DFT results

ωB97M-V//ωB97X-D3(BJ) predicts that gaseous GaCl(NEt2) (name: chloro(diethylamido)gallium) (remark: not checked against measurements) has a vertical ionization energy of 8.20 eV, a vertical electron affinity of 1.63 eV, an adiabatic electron affinity of 2.40 eV and an anion vertical detachment energy of 2.97 eV.

HSE06 on r2SCAN geometries gives a Zn atom (bonded to 4 O; 3.11 Å from the defect) at an O vacancy holding one H (charge -1; as H on metal; the missing O was bonded to 3 In and 1 Ga; nearest metals Ga at 2.3 Å, In at 2.3 Å, In at 2.4 Å, In at 2.5 Å and Zn at 3.1 Å) in amorphous In-Ga-Zn-O (In:Ga:Zn = 1:2:1) (remark: such values missed their lab check; a learned potential made the glass; it may ionize in a larger cell; metals trap two of the electrons, and in HSE06 such forms are almost never as stable as charge +1; includes a lasting rearrangement of the glass) a quadrupole coupling C_Q of ⁶⁷Zn of 20.4 MHz.

r2SCAN ΔSCF on r2SCAN+rVV10 geometries gives a C atom (in C9H15Pt; bonded to 2 H and C, and to Ru of the surface) of the adsorbed product of the step Pt(MeCp)Me3 → C9H15Pt* + H* (Pt(MeCp)Me3 dissociates at a C-H bond of the ring's methyl) on clean (0001) surface of ruthenium (adsorption density 0.99 nm⁻²) (remark: not checked against measurements; the product may have lower forms) a core-level C 1s binding-energy shift (relative to C bonded to 3 H and C in gaseous Pt(MeCp)Me3, after adding the adsorbate-free surface's work function) of -2.06 eV, an initial-state part of the C 1s shift (relative to C bonded to 3 H and C in gaseous Pt(MeCp)Me3, after adding the adsorbate-free surface's work function) of 1.11 eV and a final-state (screening) part of the C 1s shift (relative to C bonded to 3 H and C in gaseous Pt(MeCp)Me3, after adding the adsorbate-free surface's work function) of -3.17 eV.

r2SCAN-D4//ωB97X-D3(BJ) predicts that the gas-phase dissociation Ge(SiMe3)Cl3 → GeCl3 + SiMe3 (remark: not checked against measurements) has a bond dissociation energy at 0 K of 3.18 eV.

r²SCAN gives an Al atom inserted into amorphous TiSi$_2$O$_6$ (q = +3, mean over supercells) (remark: not checked against measurements; a learned potential made the glass) a barrier to migrate 10 Å from its lowest site of 3.08 eV.

DD-PBE0 on HSE06 geometries gives the $\mathrm{H_{i}}$–$\mathrm{O_{i}}$ center in zinc-blende Si$_{0.5}$Ge$_{0.5}$ in F-43m (an ordered alloy, charge 0, spin 1/2, about Cs symmetry, nucleus: O with 1 Si at 1.63 Å and 1 Ge at 1.85 Å, part of the defect, 2.6 Å from the atom with the most spin) (remark: this charge is never the stable one) an isotropic ¹⁷O hyperfine coupling a of -75.5 MHz, an axial ¹⁷O hyperfine coupling b (A∥ = a + 2b) of -2.90 MHz and a net spin on the atom (in its Voronoi cell) of 0.044 electrons.

r2SCAN-D4//ωB97X-D3(BJ) gives the gas-phase ligand exchange MoF6 + SiH2Cl2 → MoHF5 + SiHCl2F (remark: not checked against measurements) a reaction enthalpy at 298 K of -5.9 kJ/mol.

RPBE gives LuNi$_2$Ge$_2$ in I4/mmm (remark: not checked against measurements) a ballistic conductance per area (across the (001) plane) of 0.753 ×10¹⁵ S/m², a ballistic conductance per area (across the (100) plane) of 0.619 ×10¹⁵ S/m², a ballistic conductance per area (across the (110) plane) of 0.601 ×10¹⁵ S/m², a ballistic conductance per area (across the (101) plane) of 0.661 ×10¹⁵ S/m², a ballistic conductance per area (across the (111) plane) of 0.625 ×10¹⁵ S/m² and a ballistic conductance per area (mean over all planes) of 0.678 ×10¹⁵ S/m².

r2SCAN on r2SCAN+rVV10 geometries predicts that a surface Hf atom (bonded to 6 O, and to F of the adsorbate; 3.0 Å below the adsorbate-free surface's top heavy atom) beside reacted HF (split into F (on Hf) and H (on O)) on amorphous HfO2 with 6.7 OH per nm² (coverage 0.84 per nm²) (remark: one small patch, and a learned potential made the glass; other products may be lower) has a Bader charge of Hf (ground state) of 2.70 e and a Bader charge of Hf (with the core hole, counting its charge) of 2.86 e.

rev-vdW-DF2 gives the band of the Si-C stretch of CH3 bonded to Si (mixed with the rock of CH3 bonded to Si; bend of NH bonded to two Si; one mode per cell) at the reacting site after the step N-H* + SiMe3Cl → N-SiMe3* + HCl on (0001) face of beta-Si$_3$N$_4$ carrying 6.0 NH$_2$ sites and 6.0 NH sites per nm² (1.5 nm² surface cell) (remark: the product may have lower forms) a mean length of the stretching bonds of 1.884 Å.

RPBE//rev-vdW-DF2 gives adsorbed CNH on Hf/N-terminated HfN(100) (remark: the same calculation in rev-vdW-DF2 missed its lab check; the program warned about an electronic state) a formation energy (against CH4(g), NH3(g) and H2(g)) of 2.42 eV.

rev-vdW-DF2 predicts that a single Ir-for-Co substitution 3.8 Å under the terminating Si plane of CoSi$_2$(111) has a height of Ir above the clean surface's top atoms of -3.73 Å, a displacement of Ir from the lattice site of 0.05 Å, a distance from Ir to the nearest Si of 2.44 Å, a Bader charge of Ir of -2.15 e and a largest displacement of a host atom of 0.21 Å.